Q: What does GGA-PBE give for a neutral indium-on-aluminum antisite in ScInAlN₃ [P3m1] (24-atom supercell, referenced to the pure elements) (remark: doubtful: it includes the strain energy of another functional's geometry)?
A: The E_f is 3.8 eV.